DFT results

## reaction Al(N(CH3)2)2(EtCp)* → Al(N(CH3)2)(EtCp)* + N(CH3)2* on Al/Ni-terminated NiAl(110)
RPBE//rev-vdW-DF2 results
remark: this method puts whole depositions too far uphill
reaction energy at infinite separation of the adsorbed species: -0.07 eV

## surface decomposition of SiF3CH3* to SiF2CH3* + F* on the Si termination of TiSi2(111) in the C54 phase
RPBE//rev-vdW-DF2 results
remark: not checked against measurements
reaction energy at infinite separation of the adsorbed species: 0.42 eV

## clean (0001) facet of Co, reaction BuPO3H2 → O2P(OH)Bu* + H* (by O-H scission; BuPO3H2 = butylphosphonic acid), surface cell area 1.47 nm²
RPBE//r2SCAN+rVV10 results
remark: not checked against measurements
reaction energy from the separated reactants to the adsorbed products, with the surface annealed: -0.41 eV

## reaction Rh(chd)* + O* → Rh* + cyclo[CH(O)CHCH2CH2CHCH]* on Rh(211), chd: 1,3-cyclohexadiene
RPBE//rev-vdW-DF2 results
remark: this method puts whole depositions too far uphill
reaction energy at infinite separation of the adsorbed species: 1.47 eV

## CN(ad) → C(ad) + N(ad) on Ru(0001) (CN precoverage: 3.9 nm⁻²), supercell area of 1.02 nm²
RPBE//rev-vdW-DF2 results
remark: not checked against measurements
reaction energy at infinite separation of the adsorbed species: -0.31 eV

## the reaction Al(C2H5)F* → AlF* + C2H5* on Al-terminated RuAl(100)
RPBE//rev-vdW-DF2 results
remark: this method puts whole depositions too far uphill
reaction energy at infinite separation of the adsorbed species: 0.37 eV

## amorphous SiO2 surface with an OH density of 4.1 nm⁻², reaction [C4H10O3P]* + Ru(tmm)(CO)3 → [C4H10O3P]Ru(tmm)(CO)2* + CO (Ru(tmm)(CO)3 = tricarbonyl(trimethylenemethane)ruthenium) at a full inhibitor layer of butylphosphonic acid (bound by BuPO3H2 + OH* → PC4H10O3* + H2O; 3.4 per nm²), less one molecule per cell,, surface cell area 1.45 nm²
ωB97M-V//r2SCAN+rVV10 results
remark: not checked against measurements; one patch of a glass that a learned potential made; the slab has a lower form
final-state energy with products adsorbed, relative to reactants at infinite separation: 0.24 eV
energy of the separated products relative to the separated reactants: 0.49 eV

## clean (110) facet of W, reaction ZrCl4 → ZrCl3* + Cl* at a full inhibitor layer of butanethiol (bound by BuSH → C4H9* + S* + ½ H2; 2.7 per nm²), surface cell area 1.48 nm²
r2SCAN+rVV10 results
remark: not checked against measurements; the inhibitors move aside, over an unknown barrier
final-state energy with products adsorbed, relative to reactants at infinite separation: -0.92 eV